First-principles data

Within r2SCAN+rVV10, wurtzite-stannite Cu2MgSiS4 is found to have a theoretical density of 3.46 g/cc, an energy relative to competing phases of 9 meV/atom and a cohesive energy (E_coh) of 4.25 eV atom⁻¹. Measurements on Cu2MgSiS4 (Pmn21) find a density of 3.392 g/cm³ (orthorhombic, from X-ray cell).